First-principles data

HSE gives ScMnSi in Pnma (remark: doubtful: it includes the strain energy of another functional's geometry) a ΔE_f of -0.49 eV atom⁻¹.
LDA gives BaSiSb₂O₈ in C2/m (remark: doubtful: it includes the strain energy of another functional's geometry) a ΔE_f of -2.10 eV atom⁻¹.
PET-OMat-S (machine-learned potential) gives Ru7IrNi2 in P3m1 a ΔE_f of 0.06 eV atom⁻¹.
optPBE-vdW predicts that Fe₅Co₄Ni in P4/m (remark: doubtful: it includes the strain energy of another functional's geometry) has a ΔE_f of 0.00 eV atom⁻¹.
GGA-PBEsol gives TiV₂CrN₄ in R3m a ΔE_f of -1.19 eV atom⁻¹.
LDA predicts that Pd2BiSbAs2 in P21 (remark: doubtful: it includes the strain energy of another functional's geometry) has a ΔE_f of -0.27 eV atom⁻¹.
TM gives SrCaSnGeSe₄ in P1 (remark: doubtful: it includes the strain energy of another functional's geometry) a ΔE_f of -1.15 eV atom⁻¹.
SevenNet-0 (machine-learned potential) predicts that Rh₄Sb₄SeS₃ in R3 has a ΔE_f of -0.55 eV atom⁻¹.